First-principles data

Compound, Symmetry, Functional, Interband contribution to ε2 at 3 eV, Interband contribution to ε2 at 5 eV
Y1 Zn8, I4/mmm, r²SCAN, 14, 4.6